| Formula | Space group | Method | Formation energy [eV atom⁻¹] |
|---|---|---|---|
| fcc Ir | Fm-3m | PBEsol | 0.00 |
| Ba4O(O2)3 | I4/mmm | r2SCAN | -2.20 |